{"formula": "MoRu3", "sg": "P63/mmc", "case": "(0001) surface, 12.9 Å film", "xc": "DFT (LDA)", "mean nearest-neighbour distance [Å]": 2.562, "distance between the top and bottom atomic planes of the slab [Å]": 10.58, "minimum distance between any two atoms [Å]": 2.511}
{"formula": "ordered Sn0.5Ge0.5O2(110)", "sg": "I4_1md, #109", "case": "9.2 Å film", "xc": "DFT-PBEsol", "mean nearest-neighbour distance [Å]": 1.901, "distance between the top and bottom atomic planes of the slab [Å]": 8.977, "minimum distance between any two atoms [Å]": 1.823}
{"formula": "Ru", "case": "(0001) film, about 9 Å thick, with Rh for the outermost Ru", "xc": "DFT-PBE", "mean nearest-neighbour distance [Å]": 2.631, "vertical height h between the lowest and highest atoms [Å]": 6.357, "distance from a substituted site to the nearest host atom in the film [Å]": 2.652}
{"formula": "ordered Sn0.5Ge0.5Se", "sg": "Pmc2_1, #26", "case": "isolated sheet, 1 layer", "xc": "rVV10", "mean nearest-neighbour distance [Å]": 2.664, "vertical height h between the lowest and highest atoms [Å]": 2.739, "length of lattice vector a [Å]": 4.157, "unit-cell parameter b [Å]": 4.466}
{"formula": "MoRe", "sg": "R-3m", "case": "(10-10) surface, 5.6 Å film", "xc": "DFT-PBE", "mean nearest-neighbour distance [Å]": 2.667, "distance between the top and bottom atomic planes of the slab [Å]": 4.493, "minimum distance between any two atoms [Å]": 2.628}
{"formula": "MnP-type nickel monosilicide(001)", "sg": "Pnma, #62", "case": "11.1 Å film", "xc": "DFT-PBEsol", "mean nearest-neighbour distance [Å]": 2.260, "distance between the top and bottom atomic planes of the slab [Å]": 9.674, "minimum distance between any two atoms [Å]": 2.228}
{"formula": "PtNiSi2(010)", "sg": "Pmc2_1, #26", "case": "11.7 Å film", "xc": "DFT-PBE", "mean nearest-neighbour distance [Å]": 2.335, "distance between the top and bottom atomic planes of the slab [Å]": 10.41, "minimum distance between any two atoms [Å]": 2.286}
{"formula": "GaSn(10-10)", "sg": "P6_3/mmc, #194", "case": "3.8 Å film", "xc": "DFT-PBE", "mean nearest-neighbour distance [Å]": 2.853, "distance between the top and bottom atomic planes of the slab [Å]": 2.094, "minimum distance between any two atoms [Å]": 2.853}
{"formula": "ZrTi2N3(001)", "sg": "Immm, #71", "case": "4.6 Å film", "xc": "DFT-r2SCAN", "mean nearest-neighbour distance [Å]": 2.124, "distance between the top and bottom atomic planes of the slab [Å]": 3.112, "minimum distance between any two atoms [Å]": 2.057}
{"formula": "FeNiB2", "sg": "Amm2", "case": "(010) surface, 8.6 Å film", "xc": "DFT-PBEsol", "mean nearest-neighbour distance [Å]": 1.926, "distance between the top and bottom atomic planes of the slab [Å]": 7.083, "minimum distance between any two atoms [Å]": 1.748}
{"formula": "aluminum orthotantalate(110)", "sg": "I4_1md, #109", "case": "4.6 Å film", "xc": "DFT-r2SCAN", "mean nearest-neighbour distance [Å]": 1.835, "distance between the top and bottom atomic planes of the slab [Å]": 4.199, "minimum distance between any two atoms [Å]": 1.813}
{"formula": "IrPtSi2(100)", "sg": "Pmn2_1, #31", "case": "5.3 Å film", "xc": "DFT-r2SCAN", "mean nearest-neighbour distance [Å]": 2.347, "distance between the top and bottom atomic planes of the slab [Å]": 3.379, "minimum distance between any two atoms [Å]": 2.317}
{"formula": "α-quartz germanium(IV) oxide(0001)", "sg": "P3_121, #152", "case": "17.1 Å film", "xc": "DFT-PBEsol", "remark": "doubtful", "mean nearest-neighbour distance [Å]": 1.764, "minimum distance between any two atoms [Å]": 1.754}
{"formula": "rock-salt ZrN", "sg": "Fm-3m", "case": "(001) surface, 11.4 Å film", "xc": "DFT-PBEsol", "mean nearest-neighbour distance [Å]": 2.234, "distance between the top and bottom atomic planes of the slab [Å]": 9.237, "minimum distance between any two atoms [Å]": 2.169}
{"formula": "LiFeSSe(11-20)", "sg": "P3m1, #156", "case": "7.0 Å film", "xc": "DFT (LDA)", "remark": "doubtful", "mean nearest-neighbour distance [Å]": 2.199, "distance between the top and bottom atomic planes of the slab [Å]": 5.941, "minimum distance between any two atoms [Å]": 2.055}
{"formula": "Zr4S4Te3Se", "case": "isolated sheet", "xc": "DFT-PBEsol", "mean nearest-neighbour distance [Å]": 2.626, "vertical height h between the lowest and highest atoms [Å]": 3.746, "length of lattice vector a [Å]": 7.474, "unit-cell parameter b [Å]": 12.96, "average distance d_avg from Se to the 3 nearest atoms [Å]": 2.684, "average distance d_avg from Te to the 3 nearest atoms [Å]": 2.907}